Simulation summary

[DFT-LDA] hexagonal tungstia (P6/mmm, no. 191): Voigt–Reuss–Hill shear modulus = 119.9 GPa, VRH-averaged elastic modulus E = 298.2 GPa, E − E(P-421m) = 21.45 meV/atom, νH = 0.243, longitudinal acoustic velocity (polycrystalline average) = 7.371 km s⁻¹
[DFT (PBE)] alpha-cristobalite germanium(IV) oxide (P4_12_12, no. 92): Voigt–Reuss–Hill shear modulus = 23.92 GPa, VRH-averaged elastic modulus E = 51.10 GPa, C11 = 46.41 GPa, C12 = 2.65 GPa, C13 = 9.77 GPa, C33 = 40.27 GPa [measured: GeO2 (amorphous): Young's modulus = 43.1 GPa; GeO2 (amorphous, vitreous): shear modulus = 18.1 GPa (298 K)]
[SevenNet-l3i5 (machine-learned potential)] ZrTiBa2O6 (P4/mmm, no. 123): Voigt–Reuss–Hill shear modulus = 93.08 GPa, VRH-averaged elastic modulus E = 232.5 GPa, C11 = 282.1 GPa, C12 = 90.41 GPa, C13 = 89.15 GPa, C33 = 286.2 GPa
[SevenNet-0 (machine-learned potential)] WCrHf (Imma, no. 74): Voigt–Reuss–Hill shear modulus = 45.27 GPa, VRH-averaged elastic modulus E = 126.4 GPa